With PBEsol ΔSCF on r2SCAN+rVV10 geometries, we obtain for a surface Mo atom (bonded to 10 Mo, and to Ga and Cl of the adsorbate; 0.1 Å above the adsorbate-free surface's top heavy atom) beside reacted GaCl3 (split into Ga (on Mo) and 3 × Cl (on Mo)) on bare Mo(110) (coverage 0.89 per nm²) (remark: its lab check passed, but had no case like this; other products may be lower) a Mo 3d5/2 core-level binding energy relative to E_F (calibrated against one experimental peak) of 227.72 eV and a Mo 3d5/2 core-level shift with respect to the substrate line of -0.18 eV.